DFT results

According to r²SCAN+rVV10, trigonal GeTe$_{3}$I$_{2}$ (P$\bar{3}$m1) has a magnetic moment per atom of 0.00 μB/atom.
At the r²SCAN level, Th3RhAl3Si2 (P-62m) shows a magnetic moment per atom of 0.00 μB/atom.
At the r²SCAN level, monoclinic strontium metaborate (C2/c) shows a magnetic moment per atom of 0.00 μB/atom.
According to r²SCAN, wolframite-type manganese tungstate has a magnetic moment per atom of 0.00 μB/atom.
According to r²SCAN, tetragonal Ta$_{2}$WH$_{2}$ (I4/mmm) has a magnetic moment per atom of 0.00 μB/atom.
According to r²SCAN+rVV10, ZrCu2Hg (Fm-3m) has a magnetic moment per atom of 0.00 μB/atom.
At the r²SCAN level, triclinic Y$_{2}$ZrO$_{5}$ (P$\bar{1}$) shows a magnetic moment per atom of 0.00 μB/atom.
According to r²SCAN, tetragonal YSn$_{3}$As$_{4}$ (P4/mmm) has a magnetic moment per atom of 0.00 μB/atom.
At the r²SCAN+rVV10 level, tetragonal Pd$_{2}$Hg (I4$_{1}$/amd) shows a magnetic moment per atom of 0.00 μB/atom.
At the r²SCAN+rVV10 level, tetragonal RbMg$_{4}$Bi$_{2}$Te (P4/mmm) shows a magnetic moment per atom of 0.00 μB/atom.
According to r²SCAN, PbTiO3 (R3m) has a magnetic moment per atom of 0.00 μB/atom.
According to optB86b-vdW, tetragonal Sn$_{2}$OS (P4/nmm) has a magnetic moment per atom of 0.00 μB/atom.
According to r²SCAN, cubic Ag$_{3}$AuS$_{2}$ (I4$_{1}$32) has a magnetic moment per atom of 0.00 μB/atom.
At the r²SCAN level, rhombohedral SmTaC$_{2}$ (R$\bar{3}$m) (remark: 4f moments left out) shows a magnetic moment per atom of 0.00 μB/atom.
At the r²SCAN level, NaCl-type lanthanum nitride shows a magnetic moment per atom of 0.00 μB/atom.
According to HSE06, orthorhombic LuCuS$_{2}$ (Pnma) has a magnetic moment per atom of 0.00 μB/atom.